DFT results

formula, case, theory, remark, ¹⁷O C_Q [MHz]
amorphous InGaZnO4 with a low mass density of 4.75 g cm⁻³, "O atom (bonded to 2 In and 1 Ga; 3.40 Å from the defect) at interstitial H (charge -1; as H on metal; nearest metals Ga at 1.5 Å, Ga at 3.6 Å, Ga at 3.6 Å and Zn at 3.9 Å)", HSE06 on r2SCAN geometries, "such values missed their lab check; a learned potential made the glass; usually not the lowest form at this charge; the sign means little, as η is near 1", -4.31
amorphous InGaZnO_x (In/Ga/Zn molar ratio 4/2/3), "O atom (bonded to 2 In and 1 Ga; 3.14 Å from the defect) at an O vacancy holding one H (charge -1; as H on metal; the missing O was bonded to 1 In, 1 Ga and 2 Zn; nearest metals Zn at 1.6 Å, In at 2.0 Å, In at 2.2 Å, Zn at 2.3 Å and Ga at 3.0 Å)", LAK on r2SCAN geometries, "such values missed their lab check; a learned potential made the glass; it may ionize in a larger cell; metals trap two of the electrons, and in HSE06 such forms are almost never as stable as charge +1", 5.37